Computed values

* YScAu₂Pb₂ (P3m1): r2SCAN+rVV10 (remark: doubtful: it includes the strain energy of another functional's geometry) heat of formation -0.65 eV atom⁻¹
* LaLuCu₂O₆ (R32): SevenNet-l3i5 (machine-learned potential) V/N 11.2 Å³ per atom